Crystal, Symmetry, System, Functional, Remark, Result
Ti2AlC, P63/mmc, "cleavage on the (10-10) plane, MAX-phase structure, a corrugated cut whose sides interlock by 0.88 Å, with Al outermost on both sides", r2SCAN meta-GGA, "r2SCAN probably overstates the clean faces' magnetism; this cut was chosen for its relaxed work, and a flat one may break fewer bonds", decohesion energy without relaxation at a separation of 0.15 Å beyond the equilibrium interplanar spacing 0.138 J/m2; decohesion energy without relaxation at a separation of 0.3 Å beyond the equilibrium interplanar spacing 0.469 J/m2; decohesion energy without relaxation at a separation of 0.45 Å beyond the equilibrium interplanar spacing 0.898 J/m2; decohesion energy without relaxation at a separation of 0.56 Å beyond the equilibrium interplanar spacing 1.237 J/m2; decohesion energy without relaxation at a separation of 0.6 Å beyond the equilibrium interplanar spacing 1.362 J/m2; decohesion energy without relaxation at a separation of 0.8 Å beyond the equilibrium interplanar spacing 1.962 J/m2
AlSb, F-43m, "cleavage on the (100) plane, cut between atomic planes 1.54 Å apart, with Al outermost on one side and Sb on the other", r2SCAN meta-GGA, may depend on the slab's thickness, unrelaxed W_sep at large separation 3.158 J/m2
cubic CoSi2, "Fm-3m, no. 225", "decohesion at a (111) layer of interstitial oxygen atoms, fluorite-type structure, 2.05 O per nm² or 1 per 4 primitive cells of the plane, neutral cell, cut between atomic planes 1.53 Å apart, with Si outermost on both sides", r2SCAN meta-GGA, -, unrelaxed W_sep at large separation 3.505 J/m2
trigonal HfSe2, "P-3m1, no. 164", "brittle cleavage parallel to the (10-10) crystallographic plane, 1T polytype, cut between atomic planes 1.08 Å apart, with Se outermost on both sides", r²SCAN+rVV10, -, decohesion energy without relaxation at a separation of 1.05 Å beyond the equilibrium interplanar spacing 1.161 J/m2; decohesion energy without relaxation at a separation of 1.4 Å beyond the equilibrium interplanar spacing 1.460 J/m2; decohesion energy without relaxation at a separation of 1.9 Å beyond the equilibrium interplanar spacing 1.712 J/m2; decohesion energy without relaxation at a separation of 2.6 Å beyond the equilibrium interplanar spacing 1.884 J/m2; decohesion energy without relaxation at a separation of 3.6 Å beyond the equilibrium interplanar spacing 1.988 J/m2; unrelaxed W_sep at large separation 2.072 J/m2
hexagonal Ru, "P63/mmc, no. 194", "(0001) cleavage through a layer of substitutional Co on Ru sites, 3.95 Co per nm² or 1 per 4 primitive cells of the plane, neutral cell, cut between atomic planes 2.13 Å apart", r2SCAN meta-GGA, -, decohesion energy without relaxation at a separation of 0.25 Å beyond the equilibrium interplanar spacing 0.456 J/m2; decohesion energy without relaxation at a separation of 0.45 Å beyond the equilibrium interplanar spacing 1.151 J/m2; decohesion energy without relaxation at a separation of 0.53 Å beyond the equilibrium interplanar spacing 1.448 J/m2; decohesion energy without relaxation at a separation of 0.65 Å beyond the equilibrium interplanar spacing 1.893 J/m2; decohesion energy without relaxation at a separation of 0.9 Å beyond the equilibrium interplanar spacing 2.763 J/m2; decohesion energy without relaxation at a separation of 1.4 Å beyond the equilibrium interplanar spacing 4.063 J/m2
hexagonal Co, "P63/mmc, no. 194", "(0001) cleavage through a layer of substitutional Pt on Co sites, 4.78 Pt per nm² or 1 per 4 primitive cells of the plane, neutral cell, cut between atomic planes 1.98 Å apart", DFT (PBEsol), -, decohesion energy without relaxation at a separation of 0.25 Å beyond the equilibrium interplanar spacing 0.416 J/m2; decohesion energy without relaxation at a separation of 0.45 Å beyond the equilibrium interplanar spacing 1.055 J/m2; decohesion energy without relaxation at a separation of 0.52 Å beyond the equilibrium interplanar spacing 1.298 J/m2; decohesion energy without relaxation at a separation of 0.65 Å beyond the equilibrium interplanar spacing 1.742 J/m2; decohesion energy without relaxation at a separation of 0.9 Å beyond the equilibrium interplanar spacing 2.520 J/m2; decohesion energy without relaxation at a separation of 1.4 Å beyond the equilibrium interplanar spacing 3.638 J/m2
C, Fd-3m, "cleavage through a sheet of interstitial H in the (111) plane, 36.48 H per nm² or 2 per primitive cell of the plane, neutral cell, cut between atomic planes 1.54 Å apart", r2SCAN meta-GGA, the guests by themselves already part the crystal, decohesion energy without relaxation at a separation of 0.25 Å beyond the equilibrium interplanar spacing 0.001 J/m2; decohesion energy without relaxation at a separation of 0.45 Å beyond the equilibrium interplanar spacing 0.005 J/m2; decohesion energy without relaxation at a separation of 0.65 Å beyond the equilibrium interplanar spacing 0.011 J/m2; decohesion energy without relaxation at a separation of 0.9 Å beyond the equilibrium interplanar spacing 0.017 J/m2; decohesion energy without relaxation at a separation of 1.4 Å beyond the equilibrium interplanar spacing 0.027 J/m2; decohesion energy without relaxation at a separation of 2.2 Å beyond the equilibrium interplanar spacing 0.033 J/m2
hexagonal AlN, "P63mc, no. 186", "(10-10) cleavage through a layer of substitutional Cd on Al sites, wurtzite structure, 1.62 Cd per nm² or 1 per 4 primitive cells of the plane, neutral cell, cut between atomic planes 1.79 Å apart, with Al and N outermost on both sides", r2SCAN meta-GGA, -, unrelaxed W_sep at large separation 5.488 J/m2